Computed values

stannite Cu2ZnSiTe4 (I-42m), Sn substituting for Si, 1 in 4 by PBEsol → energy of substitution -0.17 eV